Calculated properties

TASK gives Si on C's site near the interface of nitrided SiO2 on the polar faces of 4H-SiC (5.8 Å into the 4H-SiC from interface 2, the C face, (000-1), of 4H-SiC against nitrided SiO2, at a site bonded to 4 Si) (remark: one site in one model; shallow levels aren't counted) an equilibrium defect charge at EF − EV = 0, referenced to the 4H-SiC valence band of 1 e and a most stable charge state when EF lies at the CBM of 4H-SiC of 0.00 e.